Computed values

glassy GeSe, from 5 simulation cells, each containing 104 atoms
functional: r²SCAN+rVV10
remark: a learned potential made the glass
computed median gap at Γ with tail states: 0.90 eV